According to r2SCAN+rVV10, HfTaTe4 in P2/m, #10 has an EFG tensor eigenvalue V_zz for Hf of -14.8 ×10²¹ V/m², an EFG asymmetry parameter η at the Hf site of 0.21, a Hf quadrupolar coupling constant C_Q (absolute value) of 1207 MHz, a highest Hf NQR frequency of 258 MHz, an EFG tensor eigenvalue V_zz for Ta of -16.9 ×10²¹ V/m² and an EFG asymmetry parameter η at the Ta site of 0.29. At the r2SCAN+rVV10 level, Na4SrSi2Te6 in C2, #5 shows an EFG tensor eigenvalue V_zz for Sr of -0.48 ×10²¹ V/m², an EFG asymmetry parameter η at the Sr site of 0.64, a Sr quadrupolar coupling constant C_Q (absolute value) of 3.56 MHz, a highest Sr NQR frequency of 0.573 MHz, an EFG tensor eigenvalue V_zz for Si of -2.66 ×10²¹ V/m² and an EFG asymmetry parameter η at the Si site of 0.09. At the r2SCAN+rVV10 level, CsAg2PS4 in I222 shows an EFG tensor eigenvalue V_zz for Cs of 2.99 ×10²¹ V/m², an EFG asymmetry parameter η at the Cs site of 0.38, a Cs quadrupolar coupling constant C_Q (absolute value) of 0.248 MHz, a highest Cs NQR frequency of 0.052 MHz, an EFG tensor eigenvalue V_zz for Ag of -17.3 ×10²¹ V/m² and an EFG asymmetry parameter η at the Ag site of 0.00. At the DFT (r2SCAN) level, CaYAuZn in P4mm shows an EFG tensor eigenvalue V_zz for Zn of 1.65 ×10²¹ V/m², an EFG asymmetry parameter η at the Zn site of 0.00, a Zn quadrupolar coupling constant C_Q (absolute value) of 4.87 MHz and a highest Zn NQR frequency of 1.46 MHz.